{"formula": "orthorhombic AlCdF5", "sg": "Immm", "case": "using the CuAlF5 cell parameters", "xc": "HSE06", "computed Eg [eV]": 7.73}
{"formula": "tetragonal Cu2Pd3W", "sg": "P4/mmm", "case": "-2% (001) biaxial strain", "xc": "HSE03", "computed Eg [eV]": 0.00}
{"formula": "vacancy-ordered double perovskite Rb2SeBr6", "sg": "Fm-3m", "case": "+2.4% uniaxial strain along [111], other dimensions held", "xc": "r²SCAN", "computed Eg [eV]": 1.99}
{"formula": "monoclinic Al2Cd4Sr3", "sg": "C2/m", "xc": "HSE06", "computed Eg [eV]": 0.00}